DFT (r2SCAN) run on Ta4FeNi (No. 97) finished: net magnetic moment = 0.00 μB/atom
r2SCAN+rVV10 run on Rb3Ag2NpBr9 (No. 164) finished: net magnetic moment = 0.00 μB/atom
DFT (r2SCAN) run on V2Pt3Zn (No. 123) finished: net magnetic moment = 0.00 μB/atom
DFT (r2SCAN) run on ScCo6As4 (No. 187) finished: net magnetic moment = 0.00 μB/atom
r2SCAN+U run on LaNiB3O7 (Cmme) finished: net magnetic moment = 0.00 μB/atom
r2SCAN+U+rVV10 run on Sr3Cu2O4I2 (I4/mmm) finished: net magnetic moment = 0.00 μB/atom
r2SCAN+rVV10 run on GaCrSe3 (No. 11) finished: net magnetic moment = 0.00 μB/atom
DFT (r2SCAN) run on FePt4Ag (No. 123) finished: net magnetic moment = 0.69 μB/atom
DFT (r2SCAN) run on BaCu2AlS4 (No. 23) finished: net magnetic moment = 0.00 μB/atom
DFT (r2SCAN) run on V2MoRh3 (No. 123) finished: net magnetic moment = 0.00 μB/atom
DFT (r2SCAN) run on CaScIrO6 (No. 163) finished: net magnetic moment = 0.22 μB/atom
r2SCAN+U run on PbCoF4 (I41/a) finished: net magnetic moment = 0.00 μB/atom